Calculated properties

In2AlGaSn8P4 (P-6m2); PET-MAD-S 1.6 (machine-learned potential); volume: 24 Å³/atom
W2Mo2S7Te (P1), As substituting for S (site 7 of 7), 1 in 14; rVV10; substitutional energy: 1.9 eV
Sn3Ge4Si3 (Cm), neutral Ge-on-Sn antisite (site 2 of 3), 30-atom cell; PBEsol; calculated ε(lowest unoccupied) − ε(highest occupied): 0.073 eV
trigonal SnSi₂ (P3m1), neutral Sn vacancy defect (Vac_Sn) (site 2 of 2), Si-rich limit, 24-atom supercell; MACE-MPA-0 (machine-learned potential); formation energy E_f: 2.7 eV